Within HSE06 (relaxed in HSE06), interstitial hydrogen in amorphous tin zinc oxide (Sn:Zn = 1:1) (155-atom sample no. 4) (remark: a learned potential made the glass; the activation energy is too high, to judge by measurements on In-Ga-Zn oxides) is found to have a long-range E_m from the lowest-energy site in the +1 charge state of 1.32 eV. Within HSE06, V_O in a-In-Zn-O (In:Zn = 1:3) (153-atom sample no. 1) (remark: a learned potential made the glass; not checked against measurements; corrected for the glass's own relaxation) is found to have a long-range E_m from the lowest-energy site in the +2 charge state of 1.51 eV.